Simulation summary

wolframite-type indium tantalate / ensemble Monte Carlo (on r2SCAN's valleys corrected by HSE06) (remark: with couplings borrowed from higher states) / peak drift velocity vp of electrons at 600 K: 0.821 10⁷ cm/s / electric field to reach 90% of the maximum electron drift velocity at 600 K: 1400 kV/cm / Monte Carlo electron mobility along the field at 600 K: 10 cm²/(V s) / average carrier energy for electrons at 600 K under a 100 kV/cm applied field: 0.094 eV / mean electron velocity over the first 50 nm of travel (E = 100 kV/cm, T = 600 K): 0.09 10⁷ cm/s / electron vd at 100 kV/cm, 600 K: 0.10 10⁷ cm/s
RbLiZn3O4 (Cm) / ensemble Monte Carlo (on r2SCAN's valleys corrected by HSE06) / peak drift velocity vp of electrons at 600 K: 1.667 10⁷ cm/s / electric field to reach 90% of the maximum electron drift velocity at 600 K: 400 kV/cm / Monte Carlo electron mobility along the field at 600 K: 44 cm²/(V s) / average carrier energy for electrons at 600 K under a 100 kV/cm applied field: 0.088 eV / mean electron velocity over the first 50 nm of travel (E = 100 kV/cm, T = 600 K): 0.41 10⁷ cm/s / electron vd at 100 kV/cm, 600 K: 0.43 10⁷ cm/s
chalcopyrite BeSnAs2, bands: hse06, direction: fastest, kelvin: 600, field: 100, length: 50, height: 1.0 / ensemble Monte Carlo (on r2SCAN's valleys corrected by HSE06, with an input set by hand) (remark: with an input chosen by hand, with couplings borrowed from higher states) / peak drift velocity vp of electrons at 600 K: 0.581 10⁷ cm/s / electric field to reach 90% of the maximum electron drift velocity at 600 K: 49 kV/cm / (v_peak − vd(2E_peak))/v_peak for electrons at 600 K: 9 % / electron vd at 100 kV/cm, 600 K: 0.58 10⁷ cm/s / average carrier energy for electrons at 600 K under a 100 kV/cm applied field: 0.261 eV / mean electron velocity over the first 50 nm of travel (E = 100 kV/cm, T = 600 K): 0.74 10⁷ cm/s
Ag2BeGeO4 (I-4) / ensemble Monte Carlo (on r2SCAN's valleys corrected by HSE06) (remark: still rising where the simulation ends) / peak drift velocity vp of electrons at 600 K: 1.907 10⁷ cm/s
Ga2SbP (I-42d), bands: hse06, direction: fastest, kelvin: 600, field: 100, length: 50 / ensemble Monte Carlo (on r2SCAN's valleys corrected by HSE06) / peak drift velocity vp of electrons at 600 K: 0.53 10⁷ cm/s / electric field to reach 90% of the maximum electron drift velocity at 600 K: 34 kV/cm / (v_peak − vd(2E_peak))/v_peak for electrons at 600 K: 5 % / electron vd at 100 kV/cm, 600 K: 0.52 10⁷ cm/s / average carrier energy for electrons at 600 K under a 100 kV/cm applied field: 0.290 eV / mean electron velocity over the first 50 nm of travel (E = 100 kV/cm, T = 600 K): 0.68 10⁷ cm/s